crystal & system & theory & spin multiplicity of the ground state \\
\hline
gaseous MoOCl & name: chlorooxomolybdenum & ωB97M-V//ωB97X-D3(BJ) & 4 \\